tetragonal GaTi5Sb2(101) slab (I4/mcm, No. 140)
functional: DFT (r2SCAN)
work function: 3.82 eV

Fe3Pt4Ga (P4/mmm), (112) surface
functional: DFT (r2SCAN)
work function: 4.90 eV